Simulation summary

hexagonal In2Se3(10-10) on top of trigonal GeO2(10-11) by r2SCAN+rVV10 with HSE06 band edges => valence offset (film less substrate) 2.91 eV, conduction offset (film less substrate) -0.65 eV
I-4 ZnAl2Te4(001) on P213 FeSi(100) by r2SCAN+rVV10 with HSE06 band edges => valence offset (film less substrate) -0.40 eV, conduction offset (film less substrate) 0.34 eV
R-3 MgPSe3(0001) on R-3m YOF(0001) by r2SCAN+rVV10 with HSE06 band edges => valence offset (film less substrate) 0.53 eV, conduction offset (film less substrate) -3.13 eV
tetragonal HgCdTe2(100) [zincblende (110)] on top of orthorhombic CaZrO3(001) by r2SCAN+rVV10 with HSE06 band edges => valence offset (film less substrate) 2.69 eV, conduction offset (film less substrate) -2.51 eV